Simulation summary

L12 Al₃Li; r²SCAN; ω_log: 27.0 meV; clean-limit London penetration depth (r2SCAN): 26 nm; ξ_clean (r²SCAN): 4497 nm; r2SCAN-calculated λ × mean-squared phonon energy: 340 meV²
InOSc₃ (Pm3̄m); GGA-PBEsol; ω_log: 26.0 meV; λep⟨(ħω)²⟩: 251 meV²
Sn2AsI2 (P-3m1); GGA-PBEsol; ω_log: 5.8 meV; intrinsic London penetration depth: 101 nm; superconducting coherence length in the clean limit: 81 nm; relative width of the superconducting gap distribution on the Fermi surface: 30 %; λep⟨(ħω)²⟩: 58 meV²
Be₂IrLi (Fm3̄m); GGA-PBEsol; ω_log: 18.6 meV; intrinsic London penetration depth: 30 nm; superconducting coherence length in the clean limit: 1016 nm; λep⟨(ħω)²⟩: 528 meV²
AuLu₂N₂ (I4/mmm); GGA-PBEsol; ω_log: 20.9 meV; λep⟨(ħω)²⟩: 324 meV²
Ti6C2O (P-31m); GGA-PBEsol; ω_log: 24.7 meV; intrinsic London penetration depth: 104 nm; superconducting coherence length in the clean limit: 28 nm; relative width of the superconducting gap distribution on the Fermi surface: 24 %; λep⟨(ħω)²⟩: 675 meV²
CLiSeY (C2/m); GGA-PBEsol; ω_log: 20.8 meV; intrinsic London penetration depth: 84 nm; superconducting coherence length in the clean limit: 63 nm; relative width of the superconducting gap distribution on the Fermi surface: 39 %; λep⟨(ħω)²⟩: 1237 meV²
Cu3BeP2 (P-4m2); r²SCAN; ω_log: 19.1 meV; clean-limit London penetration depth (r2SCAN): 45 nm; ξ_clean (r²SCAN): 1476 nm; r2SCAN-calculated λ × mean-squared phonon energy: 311 meV²